Q: What does GGA-PBEsol give for Te on the Sb site in CdSbP (C2) (1 of 8 replaced)?
A: The substitutional energy is 0.17 eV.

Q: What does GGA-PBEsol give for a neutral Ba vacancy (8-fold site) in Ti2Ba2O5 (P4/mmm) (36-atom cell, chemical potentials of the pure elements)?
A: The defect formation enthalpy ΔH_f is 3.53 eV.

Task: estimate the LDA result for HfK2H6 (P-62m).
Answer: harmonic mean of the directional hole effective masses 2.598 m₀

Task: estimate the r²SCAN result for a (100)-oriented surface of Mo2MgSi2 (P4/mbm) (film thickness 6.6 Å).
Answer: DOS within ~0.2 eV of E_F 0.930 states/eV per atom

Q: What does HSE give for the (11-20) surface of NaRhSe2 (R-3m) (3.8 Å film)?
A: The theoretical bandgap is 0.00 eV.

Task: estimate the MS1 result for SnMgNa2Se4 (I-4).
Answer: average electron effective mass 0.33 m₀

Q: What does LDA give for TiHfMgO5 (Cmc2_1) (remark: doubtful: it includes the strain energy of another functional's geometry)?
A: The formation enthalpy is -3.46 eV/atom.

Task: estimate the rSCAN result for Zr3O (R-3c).
Answer: DOS within ~0.4 eV of E_F 0.530 states/eV per atom